Computed values

When Cs2Hg3I8 in Cm, monoclinic is calculated with r2SCAN+rVV10, the theoretical density is 5.39 g/cm^3, the formation energy ΔE_cp relative to the most competing phases is -2 meV atom⁻¹ and the cohesive energy is 1.99 eV per atom. In the lab, it shows a density of 5.14 g/cm³ (single crystal).
When Sc2Pt4GaGe in Amm2, orthorhombic is calculated with r²SCAN, the theoretical density is 12.69 g/cm^3, the formation energy ΔE_cp relative to the most competing phases is 5 meV atom⁻¹, the cohesive energy is 5.77 eV per atom and the electronic density of states at the Fermi level N(E_F) is 0.28 per eV per atom.
We ran r²SCAN on YScO2(O2) in Cm, monoclinic and found that its theoretical density is 4.67 g/cm^3, its formation energy ΔE_cp relative to the most competing phases is 76 meV atom⁻¹ and its cohesive energy is 6.40 eV per atom.
We ran r²SCAN on SrZnGa in P63/mmc, hexagonal and found that its theoretical density is 4.89 g/cm^3, its formation energy ΔE_cp relative to the most competing phases is 17 meV atom⁻¹, its cohesive energy is 2.44 eV per atom and its electronic density of states at the Fermi level N(E_F) is 0.61 per eV per atom.
When InGeTe3 in P-31m, trigonal is calculated with r2SCAN+rVV10, the theoretical density is 5.90 g/cm^3, the formation energy ΔE_cp relative to the most competing phases is -24 meV atom⁻¹ and the cohesive energy is 3.09 eV per atom.
When TlNbTeO6 in Ima2, orthorhombic is calculated with r²SCAN, the theoretical density is 6.30 g/cm^3, the formation energy ΔE_cp relative to the most competing phases is -58 meV atom⁻¹ and the cohesive energy is 4.90 eV per atom.
When Ti4Al3 in P6/mmm, hexagonal is calculated with r²SCAN, the theoretical density is 4.00 g/cm^3, the formation energy ΔE_cp relative to the most competing phases is 5 meV atom⁻¹, the cohesive energy is 4.61 eV per atom and the electronic density of states at the Fermi level N(E_F) is 0.51 per eV per atom.
When LaAgTe2 in P3m1, trigonal is calculated with r²SCAN, the theoretical density is 6.05 g/cm^3, the formation energy ΔE_cp relative to the most competing phases is 44 meV atom⁻¹ and the cohesive energy is 4.02 eV per atom.
When Ag2CdGeTe2S2 in C2, monoclinic is calculated with r²SCAN, the theoretical density is 5.51 g/cm^3, the formation energy ΔE_cp relative to the most competing phases is 28 meV atom⁻¹ and the cohesive energy is 2.95 eV per atom.
We ran r²SCAN on Pt3Si in C2/m, monoclinic and found that its theoretical density is 17.10 g/cm^3, its formation energy ΔE_cp relative to the most competing phases is 72 meV atom⁻¹, its cohesive energy is 5.96 eV per atom and its electronic density of states at the Fermi level N(E_F) is 0.16 per eV per atom. When it is measured, the density is 17.56 g/cm³ (α, low-temperature, GePt3 type).
When CsHg3Bi in I4mm, tetragonal is calculated with r2SCAN+rVV10, the theoretical density is 9.54 g/cm^3, the formation energy ΔE_cp relative to the most competing phases is 28 meV atom⁻¹, the cohesive energy is 1.34 eV per atom and the electronic density of states at the Fermi level N(E_F) is 0.57 per eV per atom.
When SnPN3 in P21 is calculated with r²SCAN, the theoretical density is 4.69 g/cm^3, the formation energy ΔE_cp relative to the most competing phases is 202 meV atom⁻¹ and the cohesive energy is 4.33 eV per atom.
We ran r²SCAN on Ga4GeSb2Te in I-4 and found that its theoretical density is 5.42 g/cm^3, its formation energy ΔE_cp relative to the most competing phases is 5 meV atom⁻¹ and its cohesive energy is 3.06 eV per atom.
When ScNbGe in I4/mmm, tetragonal is calculated with r²SCAN, the theoretical density is 6.18 g/cm^3, the formation energy ΔE_cp relative to the most competing phases is 20 meV atom⁻¹, the cohesive energy is 5.48 eV per atom and the electronic density of states at the Fermi level N(E_F) is 0.74 per eV per atom.
When Ti6ON2 in P42/mnm is calculated with r²SCAN, the theoretical density is 4.99 g/cm^3, the formation energy ΔE_cp relative to the most competing phases is 11 meV atom⁻¹, the cohesive energy is 6.13 eV per atom and the electronic density of states at the Fermi level N(E_F) is 0.41 per eV per atom.
We ran r²SCAN on La2CuAu2 in C2/m, monoclinic and found that its theoretical density is 9.88 g/cm^3, its formation energy ΔE_cp relative to the most competing phases is 29 meV atom⁻¹, its cohesive energy is 4.41 eV per atom and its electronic density of states at the Fermi level N(E_F) is 0.76 per eV per atom.
We ran r2SCAN+rVV10 on CaMg2H6 in P4/mmm and found that its theoretical density is 1.50 g/cm^3, its formation energy ΔE_cp relative to the most competing phases is 14 meV atom⁻¹ and its cohesive energy is 2.61 eV per atom.
When Sc4ZnIn3 in Im-3m, cubic is calculated with r²SCAN, the theoretical density is 5.72 g/cm^3, the formation energy ΔE_cp relative to the most competing phases is 41 meV atom⁻¹, the cohesive energy is 3.58 eV per atom and the electronic density of states at the Fermi level N(E_F) is 0.60 per eV per atom.
When chalcopyrite CuGaSe2 in I-42d, tetragonal is calculated with r²SCAN, the theoretical density is 5.54 g/cm^3, the formation energy ΔE_cp relative to the most competing phases is -42 meV atom⁻¹ and the cohesive energy is 3.52 eV per atom. Experiment gives CuGaSe2 (I-42d) a density of 5.56 g/cm³ (chalcopyrite) and a cohesive energy of 3.456 eV per atom (heat of atomization).
When LaSnO in P4/nmm, tetragonal is calculated with r2SCAN+rVV10, the theoretical density is 6.27 g/cm^3, the formation energy ΔE_cp relative to the most competing phases is 51 meV atom⁻¹, the cohesive energy is 5.86 eV per atom and the electronic density of states at the Fermi level N(E_F) is 0.21 per eV per atom.
We ran r2SCAN+rVV10 on ordered Cd0.2Zn0.8Se in I-4, tetragonal and found that its theoretical density is 5.43 g/cm^3, its formation energy ΔE_cp relative to the most competing phases is 5 meV atom⁻¹ and its cohesive energy is 2.96 eV per atom.
When alpha-MnMoO4 in C2/m is calculated with r2SCAN+U+rVV10, the theoretical density is 4.19 g/cm^3 and the formation energy ΔE_cp relative to the most competing phases is 48 meV atom⁻¹. Experimentally, it has a density of 4.05 g/cm³ (α, 297 K, pycnometry).
When MgHg3Se4 in P-43m is calculated with r²SCAN, the theoretical density is 6.82 g/cm^3, the formation energy ΔE_cp relative to the most competing phases is 18 meV atom⁻¹ and the cohesive energy is 2.20 eV per atom.
When Sc4Zn3Ga in Im-3m is calculated with r²SCAN, the theoretical density is 5.00 g/cm^3, the formation energy ΔE_cp relative to the most competing phases is 0 meV atom⁻¹, the cohesive energy is 3.40 eV per atom and the electronic density of states at the Fermi level N(E_F) is 0.75 per eV per atom.
We ran r²SCAN on Sc6Al2O in Fm-3m and found that its theoretical density is 3.28 g/cm^3, its formation energy ΔE_cp relative to the most competing phases is 40 meV atom⁻¹, its cohesive energy is 4.76 eV per atom and its electronic density of states at the Fermi level N(E_F) is 0.82 per eV per atom.
When Ba3Lu2O6 in I4/mmm is calculated with PBEsol, the theoretical density is 7.37 g/cm^3 and the formation energy ΔE_cp relative to the most competing phases is 15 meV atom⁻¹.
We ran r2SCAN+rVV10 on MgHgSeS in P3m1, trigonal and found that its theoretical density is 5.43 g/cm^3, its formation energy ΔE_cp relative to the most competing phases is 99 meV atom⁻¹ and its cohesive energy is 2.96 eV per atom.
When Li2CaGeO4 in I-42m is calculated with r²SCAN, the theoretical density is 3.66 g/cm^3, the formation energy ΔE_cp relative to the most competing phases is -15 meV atom⁻¹ and the cohesive energy is 5.01 eV per atom.
When Y2HfN3 in Immm, orthorhombic is calculated with r²SCAN, the theoretical density is 8.22 g/cm^3, the formation energy ΔE_cp relative to the most competing phases is 22 meV atom⁻¹, the cohesive energy is 6.79 eV per atom and the electronic density of states at the Fermi level N(E_F) is 0.18 per eV per atom.
We ran r²SCAN on Pd5TlP in P4/mmm, tetragonal and found that its theoretical density is 11.48 g/cm^3, its formation energy ΔE_cp relative to the most competing phases is -39 meV atom⁻¹, its cohesive energy is 4.16 eV per atom and its electronic density of states at the Fermi level N(E_F) is 0.15 per eV per atom.
We ran r²SCAN on AgMgGaTe3 in C2221, orthorhombic and found that its theoretical density is 5.11 g/cm^3, its formation energy ΔE_cp relative to the most competing phases is 14 meV atom⁻¹ and its cohesive energy is 2.94 eV per atom.
When Na2FeAlSi4O12 in C2, monoclinic is calculated with r2SCAN+U, the theoretical density is 3.46 g/cm^3 and the formation energy ΔE_cp relative to the most competing phases is 1 meV atom⁻¹.